Computed values

hexagonal Pd2Ge by DFT (r2SCAN) => ωp,mid/ωp,max (principal values) 0.83, solar absorptance of a flat surface 43 %, luminous transmittance in daylight (200 nm film) 0.00 %, plasmonic quality factor −ε1/ε2 at 555 nm 0.06, reflectivity at 555 nm 59 %, 555 nm reflectivity contrast between light polarizations 4 points